Calculations on an O atom (of a hydroxyl; neighbours In at 2.22 Å (which has 5 O), In at 2.23 Å (6 O), In at 2.41 Å (3 O); H at 0.972 Å; 0.97 Å from the defect) at interstitial H (charge -1; as a hydroxyl; nearest metals In at 2.5 Å, In at 2.7 Å, Zn at 2.8 Å, In at 2.8 Å and In at 3.1 Å) in amorphous InGaZnO4 of low density (5.24 g/cm³) with r²SCAN ΔSCF (remark: a learned potential made the glass; metals trap two of the electrons, and in HSE06 such forms are almost never as stable as charge +1; includes a lasting rearrangement of the glass; without the cell's charged background, about 0.2 eV higher per unit of positive charge) yield an E_B(O 1s) − ⟨E_B(O 1s, defect-free film)⟩ of 1.47 eV.